{"formula": "C13H10O3", "sg": "No. 2", "xc": "r2SCAN+rVV10", "E(VB) − E(VB−1) [eV]": 0.02}